DFT results

With DFT (r2SCAN), we obtain for Ga3RhY3Si2 (space group P31m, no. 157) a unit-cell parameter a of 6.868 Å and a cell parameter along the c axis of 4.200 Å. With vdW-DF3-opt2, we obtain for Tl substituting for Al in AlNi2Ti (space group P6_3/mmc, no. 194) (1 of 8 replaced) a DOS within ~0.4 eV of EF of 0.703 states/eV per atom. With DFT (PBEsol), we obtain for InNaSe2 (space group R-3m, no. 166) a ΔHf of -0.8 eV per atom. With BEEF-vdW, we obtain for C substituting for N in MoTaN (space group Cm, no. 8) (1 of 12 replaced) a DOS within ~0.4 eV of EF of 0.591 states/eV per atom. Calculations on a two-dimensional (2D) nanosheet of Bi2ZnF12 with DFT (PBEsol) yield an ionization potential (IP) of 10.5 eV. Calculations on the (11-20) surface plane of ScCaSe2 (space group R-3m, no. 166) (5.9-Å-thick slab) with DFT (PBEsol) yield a WF of 2.8 eV. With r²SCAN-L, we obtain for B4PN3 (space group Imm2, no. 44) an effective mass of electrons of 0.47 m0. With hybrid DFT (HSE06), we obtain for vanadium substituting for Sn in K2NiF4-type SnBa2O4 (1 of 5 replaced) a unit-cell parameter a of 4.126 Å, a cell parameter along the c axis of 13.21 Å, an average bond length at the dopant site (6 nearest neighbors) of 1.965 Å and a change in average atomic volume of -1.627 %. With r²SCAN+rVV10, we obtain for ZrRb2Br6 (space group Fm-3m, no. 225) a calculated smallest valence-to-conduction band gap at the same k-point of 3.023 eV. Calculations on SnAg3Mg4 (space group R-3m, no. 166) with DFT (r2SCAN) yield a DOS within ~0.2 eV of EF of 0.271 states/eV per atom. Calculations on V5B2P (space group I4/mcm, no. 140) with vdW-DF-cx yield a DOS within ~0.4 eV of EF of 0.365 states/eV per atom. With hybrid DFT (HSE06), we obtain for Nb substituting for Ga in chalcopyrite GaCuSe2 (1 of 10 replaced) (remark: doubtful: it includes the strain energy of another functional's geometry) a ΔE_sub of 1.0 eV. With MN15-L, we obtain for Ru substituting for Cu in CuPN2 (space group I-42d, no. 122) (Ru doping level: 25%) a net spin magnetic moment per cell of 1 μ_B and a maximum local spin moment of 0.862 μ_B. With HISS, we obtain for NiZrSi2 (space group Cmcm, no. 63) a DOS within ~0.4 eV of EF of 0.171 states/eV per atom. With DFT (PBEsol), we obtain for As substituting for Te (next to 2 Cd and 2 Mg) in Cd3MgTe4 (space group Amm2, no. 38) (1 of 16 replaced) a ΔE_sub of 1.7 eV. With DFT (PBEsol), we obtain for Ga2Al2STe5 (space group P1, no. 1) a volume per atom of 29 Å^3/atom.